ordered Sn0.5Ge0.5S (P4/mmm, No. 123) by rSCAN → average volume per atom 22.1 Å3/atom
NbSiC2 (P-4m2, No. 115) by DFT (PBE) → average volume per atom 12.5 Å3/atom